{"formula": "GaNbO4", "sg": "C2/m", "xc": "r2SCAN", "mean distance from Ga to its 6 nearest neighbours [Å]": 1.986}
{"formula": "GaFeN8", "sg": "P-1", "xc": "r2SCAN", "mean distance from Ga to its 6 nearest neighbours [Å]": 2.050}